Computed values

With HSE06, we obtain for CsOsF6 [R-3] (+3% uniaxial strain along [1-100], other dimensions held) (remark: without LO-TO splitting) a highest phonon wavenumber at q = 0 (without LO–TO splitting) of 691 1/cm.
Calculations on AlGa<sub>2</sub>BP<sub>4</sub> [P3m1, no. 156] with WC (remark: without LO-TO splitting) yield a highest phonon wavenumber at q = 0 (without LO–TO splitting) of 685 1/cm.
Calculations on Cr2S3Se [P3m1] (at 8 GPa) with LDA+U (remark: without LO-TO splitting) yield a highest phonon wavenumber at q = 0 (without LO–TO splitting) of 524 1/cm.
Calculations on alpha-selenium(IV) oxide ((001) plane strained biaxially by -2%) with MACE-MPA-0+D3(BJ) (machine-learned potential) (remark: without LO-TO splitting) yield a highest phonon wavenumber at q = 0 (without LO–TO splitting) of 858 1/cm.
Calculations on LuBa<sub>2</sub>PO<sub>6</sub> [Fm-3m, no. 225] ((001) plane strained biaxially by +1.6%) with PET-MAD-S 1.6 (machine-learned potential) (remark: without LO-TO splitting) yield a highest phonon wavenumber at q = 0 (without LO–TO splitting) of 742 1/cm.
Calculations on SnFCl [P4/nmm, no. 129] with PET-OMat-S (machine-learned potential) (remark: without LO-TO splitting) yield a highest phonon wavenumber at q = 0 (without LO–TO splitting) of 275 1/cm.
With r2SCAN, we obtain for CaBa<sub>2</sub>B<sub>2</sub>O<sub>6</sub> [R-3m, no. 166] (remark: without LO-TO splitting) a highest phonon wavenumber at q = 0 (without LO–TO splitting) of 1230 1/cm.
Calculations on strontium telluride [P6<sub>3</sub>/mmc, no. 194] with optB88-vdW (remark: without LO-TO splitting) yield a highest phonon wavenumber at q = 0 (without LO–TO splitting) of 167 1/cm.